Simulation summary

crystal  symmetry  functional  remark  net magnetic moment μ [μB/atom]
NdThTaSiO8  C2  r2SCAN  4f moments left out  0.00